## one Ru atom on free-standing monolayer 1T-TiS2 with two S vacancies, one in each face and as close as they can be, at the transition state for passing through
r2SCAN+rVV10 results
remark: the spin state depends on the k-mesh
Hirshfeld moment on Ru: 0.05 μB
total magnetisation: 1.08 μB

## single Ru atom on freestanding graphene with a four-atom vacancy (one C atom and its three neighbours missing), where the adatom comes to rest
r2SCAN+rVV10 results
remark: the spin state depends on the k-mesh
Hirshfeld moment on Ru: 1.21 μB
total magnetisation: 0.99 μB

## single Ru adatom on a free-standing pristine 1H-NbS2 monolayer, at the global minimum of the potential energy surface
rev-vdW-DF2 results
Hirshfeld moment on Ru: 0.00 μB
total magnetisation: 0 μB